Calculated properties

According to vdW-DF-cx, orthorhombic BaSrPt2Ge6 (Amm2) has a density of states within about 0.4 eV of the Fermi level of 0.333 states/eV per atom.
At the PBEsol+D3(BJ) level, rhombohedral CNH6F (R3m) (+1.5% (0001) biaxial strain, out-of-plane dimension fixed) (remark: without LO-TO splitting) shows a highest zone-center phonon frequency of 3013 cm⁻¹.
According to LDA, tetragonal RbBa2SbO (P4/mmm) (remark: doubtful: it includes the strain energy of another functional's geometry) has a formation energy of -1.6 eV per atom.
According to r²SCAN, trigonal Cd6S5Te (P3m1) (remark: without LO-TO splitting) has a highest zone-center phonon frequency of 291 cm⁻¹.
According to optPBE-vdW, tetragonal VTa (P4/nmm) has a volume of 16 Å³ per atom.
According to r²SCAN, tetragonal NiAuSn (I4/mmm) has a lattice constant a of 4.062 Å, a lattice constant c of 12.55 Å, a density of 12.00 g/cm³ and a mean distance to the nearest neighbour of 2.678 Å.
At the LDA level, cubic MgScCuZn (F-43m) shows a volume of 16 Å³ per atom.
At the r²SCAN level, Ti2AgCu (P4mm) shows a formation energy of -0.1 eV per atom.
According to r²SCAN, tetragonal Mg2CuAu4 (I4/mmm) (remark: doubtful) has a density of states within about 0.2 eV of the Fermi level of 0.315 states/eV per atom.
According to rev-vdW-DF2, MgAl2Te4 (R-3m) has a lowest optical phonon at the zone centre (negative if imaginary) of 28.81 cm⁻¹.
According to PET-OMat-S (machine-learned potential), orthorhombic LaCoSi2 (Cmcm) has a volume of 18 Å³ per atom.
At the LDA level, rhombohedral Na2PbHgCl6 (R3) (+1.5% axial strain in the [1-100] direction) shows a volume of 25 Å³ per atom.
At the LDA level, monoclinic Ti2TaW5 (C2/m) (biaxially strained by +3% in the (001) plane) shows a density of states within about 0.2 eV of the Fermi level of 0.856 states/eV per atom.
According to PBEsol, orthorhombic GaAl2B2P5 (Imm2) has a lowest optical phonon at the zone centre (negative if imaginary) of 88.08 cm⁻¹, a mean lattice thermal conductivity at 300 K of 31.64 W/(m K) and a mean lattice thermal conductivity at 300 K with a single isotope of each element of 32.51 W/(m K).
At the PBEsol level, hexagonal TaIrCo (P6_3/mmc) shows a lowest optical phonon at the zone centre (negative if imaginary) of 113.5 cm⁻¹.
At the PET-OMAD-S (machine-learned potential) level, orthorhombic La3PAs2 (Immm) shows a formation energy of -1.4 eV per atom.
According to r²SCAN, rhombohedral Al7P4As3 (R3m) has a static dielectric constant of 10.
At the PBEsol level, cubic BaSrSi4 (F-43m) shows a volume of 22 Å³ per atom.
At the PBEsol+D3(BJ) level, In2Ga2Te5Se (Cm) shows a mean electron effective mass of 0.09 electron masses.
At the r²SCAN level, cubic Hf2MoAu (Fm-3m) shows a formation energy of -0.3 eV per atom.
At the LDA level, tetragonal CaAc2O4 (I4/mmm) shows a volume of 16 Å³ per atom.
At the PBEsol level, Zn2SiTe4 (I-42m) shows a bulk modulus of 33 GPa.
According to PBEsol, tetragonal Sr3Sc2O6 (I4/mmm) (biaxially strained by +2.4% in the (001) plane) has a lowest optical phonon at the zone centre (negative if imaginary) of 39.35 cm⁻¹, a mean electronic relative permittivity of 4.071, a long-wavelength refractive index (mean over directions) of 2.018 and a birefringence (extraordinary less ordinary index) of -0.005.
According to HSE06, monoclinic MoP2 (C2/m) (in the NbP2 lattice) has a lowest optical phonon at the zone centre (negative if imaginary) of 169.7 cm⁻¹.